First-principles data

r²SCAN predicts that N on the O site near the interface of SiO2 on Si3N4 (5.2 Å from interface 2 in a-SiO2, coordinated by 2 Si) (remark: one site in one model; not converged with the cell's size; the same calculation in HSE06 missed its lab check) has a transition level above valence band of amorphous Si3N4 (0/-1) of 0.18 eV.